Calculated properties

SnAt2, two-dimensional (2D) nanosheet, two layers, parallel, At over Sn
functional: sX-LDA
calculated minimum direct band gap: 1.991 eV

CdBr2 (cadmium bromide), two-dimensional (2D) nanosheet
functional: PBEsol+D3
calculated minimum direct band gap: 3.253 eV

SiS2, two-dimensional (2D) nanosheet, two layers, turned 180°, S over a deeper S
functional: HSE06+D3
calculated minimum direct band gap: 2.921 eV
binding energy per unit area between the two layers: 0.232 J m-2

Te2As2S, two-dimensional (2D) nanosheet, two layers, parallel, Te over As
functional: sX-LDA
calculated minimum direct band gap: 1.131 eV